DFT results

- Mn5FeCo4 in P4/mmm: DFT-PBEsol volume 11.0 Å³/atom
- FeTi2Si2 in P4/mbm, in the FeTi2Ge2 lattice: DFT-r2SCAN magnetic moment 0.41 μB per atom
- V6AgSe8 in R-3: DFT (LDA) heat of formation -0.65 eV/atom
- Mg2SiSe4 in P-3m1: DFT-r2SCAN volume 23.3 Å³/atom
- Ag2NiAu9 in C2/m: MACE-MPA-0 (machine-learned potential) (remark: without LO-TO splitting) highest optical phonon frequency at Γ 145 cm⁻¹
- Sc2AsTe in R-3m: BEEF-vdW volume 23.3 Å³/atom
- RuNi6Pd2 in Immm: PET-OMat-S (machine-learned potential) heat of formation 0.07 eV/atom
- Ag2HgBr2I2 in P1: PET-OMat-S (machine-learned potential) modulus of rigidity (Hill average) 4.64 GPa, E_VRH 12.11 GPa, Poisson's ratio from the Hill-averaged bulk and shear moduli 0.306, longitudinal wave velocity of the polycrystalline aggregate 1.770 km s⁻¹, transverse elastic wave velocity in the polycrystal 0.936 km s⁻¹, ΘD (elastic) 93.31 K